DFT results

Formula & Symmetry & Theory & Result \\
\hline
Tl3CaPu2Te6 & C2/m & r2SCAN+rVV10 & nearest-neighbour bond length d(Pu–Te) 3.09 angstrom; nearest-neighbour bond length d(Ca–Te) 3.18 angstrom; nearest-neighbour bond length d(Tl–Te) 3.40 angstrom \\
tetragonal Ti$_{2}$TaRh & #123 & r2SCAN meta-GGA & magnitude of e²qQ/h at the Ta site 1857 MHz; highest pure quadrupole resonance frequency of tantalum 398 MHz; main component V$_{zz}$ of the EFG tensor at Rh -5.12 ×10²¹ V/m²; η$_{Q}$(Rh) 0.00 \\
orthorhombic Sr$_{3}$SnGe$_{3}$ & #63 & r2SCAN meta-GGA & mean Sr Bader volume 20.9 Å3; mean Sn Bader volume 35.6 Å3; mean Ge Bader volume 32.6 Å3 \\
cubic Y$_{4}$AgAl$_{12}$ & #229 & r2SCAN meta-GGA & E$_{f}$ -0.44 eV per atom \\
monoclinic Ag$_{3}$IF$_{3}$ & #12 & r2SCAN meta-GGA & wavelength of the dip in reflectivity 440 nm; reflectivity at the bottom of the spectral dip 6 % \\
rhombohedral SrCa$_{2}$Pd$_{3}$Pt$_{6}$ & #166 & r2SCAN meta-GGA & resistivity–mean free path product along the worst axis 55.5 ×10⁻¹⁶ Ω m² \\
ScRh2Bi & Fm-3m & r2SCAN meta-GGA & scandium 3d density of states at the Fermi energy per eV per scandium atom 0.44; rhodium 4d density of states at the Fermi energy per eV per rhodium atom 1.72; bismuth 6s density of states at the Fermi energy per eV per bismuth atom 0.14; bismuth 6p density of states at the Fermi energy per eV per bismuth atom 0.69 \\
orthorhombic MgScGaS$_{4}$ & #74 & r2SCAN meta-GGA & elastic stiffness C11 141 GPa; elastic stiffness C12 43.4 GPa; elastic stiffness C13 64.6 GPa; elastic stiffness C22 146 GPa; elastic stiffness C23 59.8 GPa; elastic stiffness C33 122 GPa \\
monoclinic Ba$_{5}$(AsO$_{4}$)$_{2}$(SO$_{4}$)S & #6 & r2SCAN meta-GGA & electron effective mass at 13° from the c axis 0.50 m_e; m$_{e}$* (13° from a*) 0.51 m_e; electron effective mass m$_{e}$* along the b direction 0.56 m_e \\
orthorhombic YZrAg$_{6}$ & #25 & r2SCAN meta-GGA & E$_{f}$ -0.14 eV per atom \\
orthorhombic Ba$_{4}$P$_{3}$ & #55 & r2SCAN+rVV10 & bulk modulus B$_{0}$ 35 GPa \\
rhombohedral Bi$_{2}$MgInO$_{6}$ & #146 & r2SCAN meta-GGA & in-plane (ab) hole effective mass 4.0 m_e; hole effective mass along the c axis 3.3 m_e \\
cubic CaPt$_{4}$Au & #216 & r2SCAN meta-GGA & mean atomic volume 17.8 Å³/atom \\
triclinic zinc diphosphate (Zn$_{2}$P$_{2}$O$_{7}$) & #2 & r2SCAN meta-GGA & mean Zn Bader volume 9.6 Å3; mean P Bader volume 2.7 Å3; mean O Bader volume 13.9 Å3 \\
tetragonal Sr$_{2}$MgAu$_{3}$Ge$_{4}$ & #115 & r2SCAN meta-GGA & gold 5d occupation number per atom 9.6; normalized first moment of the occupied Au 5d projected density of states about E$_{F}$ -5.09 eV; germanium 4s occupation number per atom 1.7; normalized first moment of the occupied Ge 4s projected density of states about E$_{F}$ -8.33 eV; germanium 4p occupation number per atom 3.4; normalized first moment of the occupied Ge 4p projected density of states about E$_{F}$ -2.82 eV \\
TaMnIrZn & I-4m2 & r2SCAN meta-GGA & nearest-neighbour bond length d(Mn–Zn) 2.68 angstrom; nearest-neighbour bond length d(Ta–Ir) 2.68 angstrom; nearest-neighbour bond length d(Ta–Mn) 2.68 angstrom \\
cubic TmNiSb & #216 & r2SCAN shifted to the HSE06 gap & direct contribution to the absorption coefficient at 589 nm 43 per μm; η$_{max}$ of an ideal 0.5 μm thick solar cell (direct transitions only) 3.6 % \\
monoclinic Ba$_{2}$GaSnN & #11 & r2SCAN+rVV10 & nearest-neighbour bond length d(Ga–N) 1.87 angstrom; nearest-neighbour bond length d(Ga–Sn) 2.66 angstrom; nearest-neighbour bond length d(Ba–N) 2.67 angstrom \\
orthorhombic CsFeS$_{2}$ & #71 & r2SCAN+rVV10 & E$_{f}$ -1.10 eV per atom \\
tetragonal YMg$_{4}$Ga$_{2}$ & #136 & r2SCAN meta-GGA & elastic stiffness C11 66.6 GPa; elastic stiffness C12 43.5 GPa; elastic stiffness C13 45.9 GPa; elastic stiffness C33 90.4 GPa; elastic stiffness C44 43.7 GPa; elastic stiffness C66 33.4 GPa \\
Sc2Pd & Pnma & r2SCAN meta-GGA & scandium 3d occupation number per atom 1.8; normalized first moment of the occupied Sc 3d projected density of states about E$_{F}$ -1.51 eV; palladium 4d occupation number per atom 9.2; normalized first moment of the occupied Pd 4d projected density of states about E$_{F}$ -3.71 eV \\
triclinic Co$_{2}$As$_{2}$O$_{5}$ & #2 & r2SCAN+U shifted to the HSE06 gap & index of refraction at 589 nm along a principal axis tilted 32° from b 1.99; refractive index at 55° from [001] at a wavelength of 589 nm 2.01; refractive index at 589 nm for light polarized at 36° to a 2.04 \\
monoclinic Ba$_{2}$FeTeO$_{6}$ & #12 & r2SCAN+U & conduction-band effective mass 0.59 m_e \\
Rb3YAc2S6 & C2/m & HSE06 hybrid DFT & theoretical E$_{gap}$ 3.59 eV \\